Simulation summary

| Compound | Space group | System | Theory | Remark | Result |
|---|---|---|---|---|---|
| Y₂Al | No. 62 | - | BEEF-vdW | - | density of states within about 0.4 eV of the Fermi level 0.946 states/eV per atom |
| Co2Pt2NiAl | P4mm | (110) surface, 7.6 Å film | PBEsol | doubtful | spin polarisation near the Fermi level -46.61 % |
| Ca₃Zn₂As₄ | No. 12 | - | PBEsol | - | volume 21.5 Å³/atom |
| TaVMn₂Co₄ | No. 123 | - | r2SCAN | - | density 9.571 g/cm³; mean distance to the nearest neighbour 2.519 Å; mean distance from Ta to its 8 nearest neighbours 2.564 Å; mean distance from V to its 8 nearest neighbours 2.504 Å |